Calculated properties

crystal	symmetry	system	theory	result
monoclinic ZrMo$_3$N$_4$	P2/m, monoclinic	-	SCAN	density of states within about 0.2 eV of the Fermi level 0.437 states/eV per atom
CrB-type NdGa	-	+2% biaxial strain in the (010) plane	GGA-PBE	density of states within about 0.2 eV of the Fermi level 2.460 states/eV per atom; mean Fermi velocity 1.122 10⁵ m/s; spin polarisation near the Fermi level 53.15 %; largest spin moment on one atom 3.136 μB; energy relative to the unstrained cell 3.754 meV/atom; mean in-plane stress, positive in tension 1.196 GPa
tetragonal Al$_2$Cu	I4/mcm, tetragonal	at 9 GPa	GGA-PBEsol	density of states within about 0.2 eV of the Fermi level 0.317 states/eV per atom
trigonal WTiSSe$_3$	P3m1, trigonal	-3% biaxial strain in the (0001) plane	GGA-PBEsol	density of states within about 0.2 eV of the Fermi level 0.279 states/eV per atom
BaHfFe2Si2	P4mm	+1.6% biaxial strain in the (100) plane	DFT-LDA	density of states within about 0.2 eV of the Fermi level 0.724 states/eV per atom; energy relative to the unstrained cell 4.046 meV/atom; mean in-plane stress, positive in tension 2.131 GPa
YZrPt4	F-43m	at 10 GPa	optB86b-vdW	density of states within about 0.2 eV of the Fermi level 0.599 states/eV per atom
IrCo2Ni	Pmm2	-	vdW-DF-C09	density of states within about 0.2 eV of the Fermi level 1.161 states/eV per atom; mean Fermi velocity 2.474 10⁵ m/s; spin polarisation near the Fermi level -21.52 %; largest spin moment on one atom 1.745 μB
tetragonal MoOS	P4/nmm, tetragonal	on the lattice of ZrOS	r²SCAN	density of states within about 0.2 eV of the Fermi level 0.925 states/eV per atom
monoclinic Ag$_3$Cu$_3$Sn$_2$	Pm, monoclinic	-	r²SCAN	density of states within about 0.2 eV of the Fermi level 0.230 states/eV per atom
trigonal NbWS$_3$Te	P3m1, trigonal	-2% biaxial strain in the (0001) plane	PBE+D3(BJ)	density of states within about 0.2 eV of the Fermi level 0.429 states/eV per atom; mean in-plane stress, positive in tension -3.821 GPa
tetragonal Sc$_2$Te$_2$Se	I-4m2, tetragonal	-	r²SCAN	density of states within about 0.2 eV of the Fermi level 0.204 states/eV per atom
Sr3Ni2O5	Immm	+2.4% biaxial strain in the (100) plane	PBE+U	density of states within about 0.2 eV of the Fermi level 0.213 states/eV per atom; spin polarisation near the Fermi level -25.96 %; largest spin moment on one atom 0.882 μB